First-principles data

Calculations on CaNbS3 (space group Pm-3m) with LDA+SOC yield a theoretical band gap of 0.00 eV.
Calculations on ScAgHfSe<sub>4</sub> (space group No. 74) with PET-OMat-S (machine-learned potential) yield a K<sub>0</sub> of 60 GPa.
Calculations on K<sub>2</sub>GeClBr<sub>5</sub> (space group No. 107) with r2SCAN (remark: doubtful) yield a hole effective mass (harmonic mean over directions) of 1.097 m_e.
With SevenNet-l3i5 (machine-learned potential), we obtain for CuAu<sub>2</sub>Sb (space group No. 47) a volume of 21.3 Å^3/atom.